Calculated properties

K2LiBi [Cmcm] / r2SCAN + SOC / valence-band spin-splitting energy: 0.00 meV / VB spin-splitting coefficient α: 0.00 eV Å / conduction-band spin splitting: 0.00 meV / spin-splitting coefficient αCB: 0.00 eV Å
C8H12O2 [P-1, triclinic] / r2SCAN + SOC / valence-band spin-splitting energy: 0.00 meV / VB spin-splitting coefficient α: 0.00 eV Å / conduction-band spin splitting: 0.00 meV / spin-splitting coefficient αCB: 0.00 eV Å
O12PbRb2W3 [R-3m, rhombohedral] / r2SCAN + SOC / valence-band spin-splitting energy: 0.00 meV / VB spin-splitting coefficient α: 0.00 eV Å / conduction-band spin splitting: 0.00 meV / spin-splitting coefficient αCB: 0.00 eV Å
AsBr8Tl5 [F-43m, cubic] / r2SCAN + SOC / valence-band spin-splitting energy: 0.00 meV / conduction-band spin splitting: 7 meV / spin-splitting coefficient αCB: 0.09 eV Å
BiGa2Al(BO3)4 [C2] / r2SCAN + SOC / valence-band spin-splitting energy: 2 meV / conduction-band spin splitting: 280 meV
Suzuki-phase Br8MgNa6 / r2SCAN + SOC / valence-band spin-splitting energy: 0.00 meV / VB spin-splitting coefficient α: 0.00 eV Å / conduction-band spin splitting: 0.00 meV / spin-splitting coefficient αCB: 0.00 eV Å
NbSbO5 [C2/c] / r2SCAN + SOC / valence-band spin-splitting energy: 0.00 meV / VB spin-splitting coefficient α: 0.00 eV Å / conduction-band spin splitting: 0.00 meV / spin-splitting coefficient αCB: 0.00 eV Å
α-O2Se / r2SCAN + SOC / valence-band spin-splitting energy: 0.00 meV / VB spin-splitting coefficient α: 0.00 eV Å / conduction-band spin splitting: 0.00 meV / spin-splitting coefficient αCB: 0.00 eV Å